## La8Ge5As (I-4, #82), neutral V_Ge (site 1 of 2), 28-atom cell
r2SCAN meta-GGA results
avg. 1NN radial relaxation around the defect (+ outward, − inward): 0.064 Å
maximum atomic displacement in the host lattice: 0.132 Å

## ZrTiTe3 (P21/m), (010) surface, 5.7 Å film
HSE06 hybrid DFT results
ionization potential (IP): 4.9 eV

## Pd-Cu-Sn compound Pd2CuSn (P4/mmm, #123), neutral Pd_Sn, 32-atom cell, from the pure elements
vdW-DF-cx results
remark: doubtful: it includes the strain energy of another functional's geometry
formation enthalpy: 0.6 eV

## Sc-Co compound ScCo2 (P63/mmc, #194), (10-10) facet, 12.4 Å film
HSE06 hybrid DFT results
theoretical band gap: 0.0 eV
experimental value: bulk ScCo2 (MgCu2 type, Fd-3m): band gap = 0 eV (a metal, no gap)

## InGa4BP6 (P1, #1), Pb_Ga (site 1 of 4), 1 in 8
HSE06 hybrid DFT results
theoretical HOMO-LUMO gap: 0.000 eV

## FrAt (Pm-3m), (110) surface, 6.6 Å film
DFT (PBEsol) results
theoretical Eg (direct): 2.668 eV

## PtCu2Al (F-43m), (110) surface, 6.3 Å film
WC results
remark: doubtful: it includes the strain energy of another functional's geometry
E_surf: 1.8 J/m^2

## Zr-Rh-Ni compound Zr2RhNi6 (C2/m, #12), (001) facet, 12.0 Å film
DFT-LDA results
work function: 4.8 eV

## Ag-Au-Cu compound Ag2Au7Cu (Pm, #6)
PET-OMat-S (machine-learned potential) results
remark: doubtful: the cell and its end members may not have kept one structure
alloy formation enthalpy from the P2/m parent compounds Ag9Cu and Au9Cu: -38.66 meV atom⁻¹

## RuB (ruthenium boride), (10-10)-cut slab, about 12 Å thick, with Ga for the outermost B
HSEsol results
DOS within ~0.2 eV of EF: 0.279 states/eV per atom

## SrNbIr (P4/nmm)
HSE06 hybrid DFT results
remark: doubtful: it includes the strain energy of another functional's geometry
formation energy per atom: -0.4 eV atom⁻¹

## Ti-Ta-Al compound TiTaAl4 (Cmcm, #63)
r2SCAN meta-GGA results
lattice parameter along the a axis: 3.907 Å
cell parameter along the b axis: 12.17 Å
length of lattice vector c: 7.970 Å
mass density: 5.902 g/cc
mean nearest-neighbour distance: 2.715 Å
minimum atomic pair distance r_min: 2.704 Å